Calculated properties

Calculations on W grain boundary diffusion along the Σ9 (221)[1-10] symmetric tilt boundary in fcc Ir with RPBE (remark: the same calculation in r2SCAN missed its lab check) yield an Arrhenius activation energy for diffusion along [1-10], including any point-defect formation term of 3.19 eV, an Arrhenius activation energy for diffusion along [11-4], including any point-defect formation term of 3.28 eV, an activation energy difference relative to bulk diffusion, along the easiest direction of -1.39 eV and a ΔQ + E_seg for the direction of lowest activation energy, with ΔQ = Qgb − Q_bulk of -1.58 eV.

Calculations on a Zn atom (bonded to 4 O; 3.76 Å from the defect) at interstitial H (charge -1; as a hydroxyl; nearest metals Zn at 2.4 Å, Zn at 2.5 Å, Zn at 2.7 Å, Zn at 2.8 Å and Zn at 2.8 Å) in amorphous ternary oxide containing indium and zinc in a mole ratio of 1 to 5 with LAK on r2SCAN geometries (remark: such values missed their lab check; a learned potential made the glass; it may ionize in a larger cell; metals trap two of the electrons, and in HSE06 such forms are almost never as stable as charge +1) yield a QCC C_Q for Zn-67 of -27.9 MHz.

With DD-RSH-CAM, we obtain for a substitutional Si impurity at the Te site in rhombohedral Bi₃SbTe₆ (R-3m) (an ordered alloy, on the 6c site with 3 Bi neighbours at a mean 3.07 Å) (remark: a charge may not be stable; this method missed its lab check) a most positive stable charge of 4 e.

With DFT-r2SCAN, we obtain for a Zn atom (bonded to 4 O; 3.38 Å from the defect) at interstitial H (charge -1; as a hydroxyl; nearest metals Ga at 2.4 Å, Ga at 2.7 Å, Ga at 2.7 Å, In at 2.7 Å and In at 2.8 Å) in amorphous In-Ga-Zn-O (In:Ga:Zn = 1:3:2) (remark: such values missed their lab check; a learned potential made the glass; metals trap two of the electrons, and in HSE06 such forms are almost never as stable as charge +1; the sign means little, as η is near 1) a QCC C_Q for Zn-67 of 17.1 MHz and an electric-field-gradient (EFG) asymmetry η of 0.99.

With DFT (LDA), we obtain for Ti-substituted Pca2₁ HfO₂, 12.5% of cation sites ((111) film at +2% biaxial strain, one quasi-random Hf28Ti4O64 cell, uniform polarization reversal with oxygen crossing the cation planes, through Pbcm) (remark: not checked against measurements) a switching barrier Eb of 151.1 meV per formula unit, an energy of the polarization-reversed state with respect to the starting state, for a fixed dopant arrangement of 3.7 meV per formula unit and a ferroelectric polarization Ps along c, half of the total reversal 2P_s of 72.9 μC cm⁻².

Calculations on a Mo atom (in ClMoO2; bonded to 2 O and Cl, and to O and Mo of the surface) of the adsorbed product of the step MoO2Cl2 → MoO2Cl* + Cl* on Mo(110), with half a layer of O in threefold hollows (2×1) (coverage 0.89 per nm²) with r2SCAN on r2SCAN+rVV10 geometries (remark: the product may have lower forms) yield a net Bader charge of the molybdenum atom in the ground state of 1.98 e, a Bader atomic charge q(Mo) in the core-hole final state, hole charge counted of 1.54 e and a number of electrons gained by the adsorbate on core-hole formation from Bader analysis, which overestimates the charge transfer of 1.21.

Calculations on gaseous TeF (name: tellurium monofluoride) with binary-encounter-Bethe (BEB) theory on G0W0 levels//ωB97X-D3(BJ) (remark: not checked against measurements) yield a total electron impact ionisation cross-section at 10 eV of 0.244 Å², a total electron impact ionisation cross-section at 12 eV of 0.856 Å², a total electron impact ionisation cross-section at 15 eV of 1.66 Å², a total electron impact ionisation cross-section at 20 eV of 2.99 Å², a total electron impact ionisation cross-section at 30 eV of 4.75 Å² and a total electron impact ionisation cross-section at 50 eV of 5.96 Å².

With DFT-HSE06, we obtain for a defect pair of an O vacancy and a substitutional S impurity at the O site in beta-Ga₂O₃ (C2/m) (on the O site with 3 Ga neighbours at a mean 1.91 Å and the O site with 4 Ga neighbours at a mean 2.01 Å, net spin 1 μB at charge +3 and 0 μB at charge +2) (remark: one charge is never the lowest (negative U); the same atoms are lower as another defect; the pair isn't bound at some charges; such energies were too low in their lab check) an Eem^vert (e⁻ capture, initial q = +3) of 2.35 eV.

With HSE06 ΔSCF on r2SCAN geometries, we obtain for an O atom (neighbours Ga at 1.86 Å (which has 5 O), Ga at 1.89 Å (5 O), In at 2.11 Å (6 O)) in amorphous ternary oxide containing indium and gallium in a mole ratio of 1 to 5 (defect-free, quenched sample 4) (remark: not checked against measurements; a learned potential made the glass) an O 1s chemical shift in binding energy, referenced to the average of all O sites in the defect-free film of -0.57 eV.

With r2SCAN ΔSCF on r2SCAN+rVV10 geometries, we obtain for a Ru atom (bonded to 4 O, and to N of the surface) of intact adsorbed RuO4 on bare cubic TaN(100), distorted (coverage 0.65 per nm²) (remark: its lab check passed, but had no case like this; the thin slab distorts; the surface is metastable, as it has a lower form; partly dissociated, with a bond stretched by over 18%; may be in another magnetic state; the slab is probably too thin, so it may be 0.4 eV off; its calibration, in a metal, may not carry over; a bond of the surface opens; less sure for a transition metal in a compound) an EB(Ru 3d5/2) (EF = 0, calibrated to one experimental line) of 279.59 eV.

With rev-vdW-DF2 with HSE06 band edges, we obtain for a Pt interstitial defect in tetragonal GeSi₃ (P-4m2) (an ordered alloy, with the pure elements as reservoirs) (remark: a lower state may be missing; not checked against measurements) a ΔHf (EF = E_VBM + Eg/2) of 1.38 eV and a favoured charge state with the Fermi energy at the middle of the band gap of 0.00 e.

With r2SCAN+rVV10, we obtain for the reaction O-AlMeCl* + H2O2 → O-AlCl(OMe)* + H2O (oxidant's insertion; following O-H* + AlMe2Cl → O-AlMeCl* + CH4; the grafted Al is bonded to one O and one OH of the surface) on (101) face of α-cristobalite (SiO₂) bearing 4.9 single silanols (≡Si–OH) per square nanometre (1.63 nm² cell) an ε_HOMO of the starting slab relative to the vacuum level of -7.32 eV, an energy of the slab's lowest unoccupied state relative to the vacuum level before reaction of -1.82 eV, an ε_HOMO of the product slab relative to the vacuum level after removal of any volatile product of -6.81 eV and a slab LUMO energy relative to vacuum after the reaction step (any gaseous product removed) of -1.88 eV.